Calculated properties

the gas-phase reaction SbOCl₂⁻ → SbCl₂ + O⁻ was studied in ωB97M-V//ωB97X-D3(BJ) (remark: not checked against measurements), where its ΔE_diss(0 K) equals 5.49 eV.